PBEsol+U run on SrCaTi2O6 [I-42m], strained +4.5% in shear between [100] and [001] (remark: doubtful) finished: orientationally averaged effective hole mass (harmonic average) = 2.166 m0